Computed values

[LAK on r²SCAN geometries] amorphous Ga2O3, Ga atom (with a share of the trapped electrons; neighbours O at 1.88, 1.94 and 1.95 Å; nearest metal Ga at 2.41 Å; 3.75 Å from the defect) at interstitial H (charge -1; as a hydroxyl; nearest metals Ga at 2.2 Å, Ga at 2.7 Å, Ga at 3.0 Å, Ga at 3.2 Å and Ga at 3.3 Å) (remark: such values missed their lab check; a learned potential made the glass; metals trap two of the electrons, and in HSE06 such forms are almost never as stable as charge +1; includes a lasting rearrangement of the glass): quadrupole interaction constant C_Q of the ⁷¹Ga nucleus = 27.6 MHz, EFG asymmetry parameter η = 0.82
[HSE06 on r²SCAN geometries] InGaZnO4 (amorphous, low density, 5.53 g/cm³), Ga atom (bonded to 4 O; to 5 O without the defect; 2.44 Å from the defect) at an O vacancy holding one H (charge +1; as H on metal; the missing O was bonded to 3 Ga and 1 Zn; nearest metals Ga at 2.1 Å, Zn at 2.2 Å, Ga at 2.4 Å, Ga at 2.5 Å and Ga at 3.1 Å) (remark: such values missed their lab check; a learned potential made the glass; the structure isn't a minimum in HSE06): quadrupole interaction constant C_Q of the ⁷¹Ga nucleus = -16.7 MHz